With GGA-PBEsol, we obtain for Mn₂NCl in P4̄m2, tetragonal a total magnetic moment per atom of 1.27 μB/atom.
Calculations on CaCo₄O₈ in R3̄m, rhombohedral (+2% axial strain in the [0001] direction) with GGA-PBEsol yield a total magnetic moment per atom of 0.15 μB/atom.
Calculations on SrPbRu₂O₆ in Pmn2₁, orthorhombic with r2SCAN meta-GGA yield a total magnetic moment per atom of 0.40 μB/atom.
With r2SCAN meta-GGA, we obtain for Fe₂Ni in P3̄m1, trigonal a total magnetic moment per atom of 2.07 μB/atom.
With GGA-PBEsol, we obtain for hexagonal iron selenide in P6₃/mmc, hexagonal a total magnetic moment per atom of 0.90 μB/atom.
Calculations on La₂RuAlO₆ in P4/mmm, tetragonal with DFT-LDA yield a total magnetic moment per atom of 0.00 μB/atom.
Calculations on CaCu5-type lanthanum pentanickel in P6/mmm, hexagonal with r2SCAN meta-GGA yield a total magnetic moment per atom of 0.28 μB/atom.
Calculations on Gd2SiMoO8 in I-4 (+1.5% biaxial strain in the (001) plane) with GGA-PBEsol yield a total magnetic moment per atom of 1.17 μB/atom.
Calculations on Na₂AgCrO₃ in P1̄, triclinic with r2SCAN meta-GGA yield a total magnetic moment per atom of 0.43 μB/atom.
Calculations on double perovskite Ba₂CaOsO₆ (-0.5% isotropic strain within the (111) plane) with WC (remark: not the ground state) yield a total magnetic moment per atom of 0.15 μB/atom.
With GGA-PBEsol, we obtain for Pd₃Co₃Si₂Ge in Pm, monoclinic (shear strain of +6.75% between the [001] and [010] directions) a total magnetic moment per atom of 0.22 μB/atom.
With PBE+U, we obtain for MnV₂SnO₆ in P2₁/m, monoclinic a total magnetic moment per atom of 0.10 μB/atom.